Simulation summary

We ran r2SCAN+rVV10 on H-passivated 4H-SiC(0001), one H per surface Si, after H→Br exchange of 12.2 atoms per nm² (0.98 nm^2 surface supercell) (remark: a rebuilt layer, which a real surface needn't reach; on the hexagonally stacked one of this polytype's two terraces) and found that its total number of ruptured back bonds in the cell is 12.